Computed values

r2SCAN meta-GGA predicts that SrHf4(AsO4)6 in R-3 (remark: without LO-TO splitting) has a highest zone-center phonon frequency of 1008 cm⁻¹. r2SCAN meta-GGA predicts that Nb21S8 in I4/m (temp. 300 K) has a frequency below which heat is carried (50%) of 78 cm-1 and a frequency below which heat is carried (90%) of 143 cm-1.